Calculated properties

Within PBEsol, Cr1 Fe2 V1 (F-43m) is found to have a density of states within about 0.2 eV of the Fermi level of 1.170 states/eV per atom, a spin polarisation near the Fermi level of 43.52 % and a largest spin moment on one atom of 1.831 μB.
CaYRh4Sn2 (P-6m2) was studied in r2SCAN+SOC, where its density of states within about 0.2 eV of the Fermi level equals 0.598 states/eV per atom.
A neutral interstitial O atom (O_i) in In1 Ti2 (P63/mmc) (36-atom simulation cell) was studied in PBEsol, where its density of states within about 0.4 eV of the Fermi level equals 1.178 states/eV per atom.
Within LDA, a neutral Ga-on-As antisite (next to 2 Al and 2 Ga) in Ga4Al3As7 (R3) (56-atom cell, from the pure elements) (remark: doubtful: it includes the strain energy of another functional's geometry) is found to have a formation energy of 2.49 eV.
Ga1 H1 Rb1 Sb1 (P3m1) was studied in PET-OMAD-S (machine-learned potential), where its elastic constant C44 equals 16.11 GPa, its Poisson's ratio (Hill average) equals 0.253, its longitudinal speed of sound in a polycrystal equals 3.256 km/s, its transverse speed of sound in a polycrystal equals 1.873 km/s and its elastic Debye temperature equals 209.9 K.
Within PBEsol, the neutral La vacancy (VLa) in ordered LaNi2Ge0.5Si1.5 (P-4m2) (30-atom supercell, referenced to the pure elements) is found to have a formation energy of 4.70 eV.
ordered PbSnSe0.5Te1.25S0.25 (C2/m) was studied in PBEsol, where its shear modulus (Hill average) equals 28.75 GPa, its Young's modulus (Hill average) equals 72.24 GPa, its highest zone-centre vibration of the computed cell equals 160.4 cm⁻¹, its Poisson's ratio (Hill average) equals 0.257, its longitudinal speed of sound in a polycrystal equals 3.453 km/s and its transverse speed of sound in a polycrystal equals 1.976 km/s.
Within LDA, a Cd-for-Ca substitution (CdCa) in antiperovskite Ca3TlN (1 in every 24 substituted) (remark: doubtful) is found to have a density of states within about 0.4 eV of the Fermi level of 0.673 states/eV per atom.
Neutral Sn on the S site (SnS) (next to 1 Sn and 2 Zr) in Mo1 S8 Sn1 Zr2 (C2/m) (24-atom supercell, referenced to the pure elements) was studied in PBEsol, where its formation energy equals 0.51 eV.
Within PBEsol, a neutral Zr vacancy (site 1 of 2) in Lu4Zr3O12 (P-1) (38-atom cell, from the pure elements) (remark: doubtful: two programs disagree under PBEsol) is found to have a formation energy of 16.15 eV.
Within TM, ordered In0.5GaAl0.5O3 (R-3) is found to have a mean electron effective mass of 0.27 electron masses.
Within HSE06, a slab cut parallel to the (10-11) plane of Co1 Pt4 (film thickness ~7 Å, {733}-oriented with respect to the parent cubic axes, Ir in place of the outermost Pt) is found to have a theoretical band gap of 0.00 eV.